| Formula | Symmetry | System | Theory | Remark | Result |
|---|---|---|---|---|---|
| excess oxygen atom in a-Pd80Si20 | - | in one cell, at the highest saddle of the easiest endless path, with nearby atoms Si 1.73, Si 1.96, Pd 2.24, Pd 2.26, Pd 2.32 Å away, without zero-point energy | PBEsol on rescaled r2SCAN geometries | not checked against measurements; for H in metallic glasses such barriers are mostly above the measured ones; a learned potential made the glass | activation energy for permeation per atom relative to triplet O2 gas 0.33 eV; E_a,diff 1.04 eV |
| chlorinated α-Al2O3(0001) (5.1 terminal Cl/nm², 5.1 bridging OH/nm²) | - | surface Cl atom (bonded to Al; accepting an H bond from O; 0.2 Å below the adsorbate-free surface's top heavy atom) beside the adsorbed product of the step O-H* + SiH(NMe2)3 → O-SiH(NMe2)2* + HNMe2, adsorbed at an areal density of 0.73/nm² | HSE06 ΔSCF on r2SCAN+rVV10 geometries | its lab check passed, but had no case like this; the product may have lower forms | Cl 2p3/2 core-level binding energy (CLBE, from the surface's pre-adsorption vacuum level, aligned to one measured peak) 205.21 eV |
| free-standing (011) slab of polar orthorhombic (Pca21) Hf0.5Zr0.5O2 with 8 cation layers | - | c is the polar axis, cation planes alternate between Hf and Zr, in-plane strain +1.5% (biaxial), nothing adsorbed | HSE06 on r2SCAN+rVV10 geometries | not checked against measurements; includes the effect of the field from its faces' net charge; it may have no barrier to the lower form; only metastable | slab excess energy over the equally strained bulk, divided by the combined area of both faces 1.720 J/m2; relative energy (unstrained monoclinic P21/c bulk taken as zero) 601.2 meV per cation |
| Ge(110), with one H on each top Ge atom | - | etch step (*Ge)(*GeH)2GeF + F2(g) → (*Ge)(*GeH)GeF2 + *GeHF (F2 breaking the Ge-Ge chain bond), 1.36 nm² cell | RPBE//r2SCAN+rVV10 | not checked against measurements; the molecule's second half may instead land elsewhere or escape | energy of reaction (infinitely separated reactants to product) -4.70 eV |
| ferroelectric LiTaO3 | R3c | Er on Ta's site | HSE06 | a charge may not be stable | most positive stable charge 4 e |
| β-gallium oxide | - | Ti substituting for Ga neighboring a missing O atom, 6 O around the Ga site (mean 2.00 Å) and 4 Ga around the O site (mean 2.01 Å), M = 0 μ_B for charge +3, 1 μ_B for charge +2 | r²SCAN | one charge is never the lowest (negative U); the pair isn't bound at some charges; the host also self-traps holes; such energies were too low in their lab check | vertical luminescence energy for valence-band hole capture, initial defect charge +2 1.35 eV |
| C-type yttrium oxide | - | Zr substituting for Y, 6-fold O-coordinated Y site, mean distance 2.28 Å, total magnetic moment 1 μB for q = 0 and 0 μB for q = -1, metastable configuration for q = 0 | r²SCAN | from an extrapolated curve; such barriers missed their lab check, and real ones can be far lower | nonradiative electron capture barrier in the Marcus approximation, charge state 0 before capture 0.17 eV |
| cubic SiC (silicon carbide) | F-43m, cubic | C interstitial at the Si-core Lomer dislocation, Burgers vector 1/2⟨110⟩, line along ⟨110⟩, glide plane (001), core structure: 5/7 ring, one defect per 12.3 Å of line | r²SCAN | this method missed its lab check in Si; the crystal between the cell's cores is strongly sheared | E_b to the dislocation (E_b > 0 attractive), E_F − E_VBM = 0.34 eV 3.68 eV; E_b to the dislocation (E_b > 0 attractive), E_F − E_VBM = 1.66 eV 4.37 eV |
| wurtzite aluminum nitride | P6_3mc, hexagonal | aluminum–nitrogen divacancy, M_tot = 1 μ_B at q = +3, M_tot = 0 μ_B at q = +2, metastable state at q = +2 | r²SCAN | the spin is unsure; may be a broken-symmetry spin state; one charge would lose its carrier to a band; such energies were too low in their lab check | vertical optical emission energy, conduction band to defect, charge +3 before capture 4.55 eV; vertical optical ionization energy, hole to the valence band, initial charge state +3 0.36 eV |
| molybdenum replacing one aluminum atom in the outermost layer of the (110) surface of RuAl terminated by aluminum and ruthenium | - | - | RPBE on rescaled rev-vdW-DF2 geometries | the same calculation in rev-vdW-DF2 missed its lab check on pure metals | E_f(Mo_Al) with respect to solid Mo and Al 1.03 eV; energy of the impurity at this site relative to the same kind of site 4.2 Å deep (negative means more stable here) 0.46 eV |
| gaseous WHEt5 | - | name: pentaethylhydridotungsten | ωB97X-D3(BJ) | - | q_Hirshfeld(W) 0.51 e; net Hirshfeld charge on the single-atom hydrogen ligand of the central tungsten -0.05 e; least positive Hirshfeld charge on one ethyl ligand -0.12 e; most positive Hirshfeld charge on one ethyl ligand -0.03 e |
| β-Si3N4(0001) with 6.0 NH2 and 6.0 NH per nm² | - | reaction N-H* + Sb(OEt)3 → N-Sb(OEt)2* + EtOH (first ligand exchange), 1.50 nm² cell | HSE06-D3(BJ)//r2SCAN+rVV10 | r2SCAN+rVV10 missed its lab check on barriers | activation barrier from the adsorbed state 0.95 eV; apparent activation energy (TS relative to the separated reactants) -0.21 eV; E_b,rev referenced to the adsorbed products 0.79 eV; maximum uphill energy along the full pathway through desorption, from any state to any later one 0.95 eV |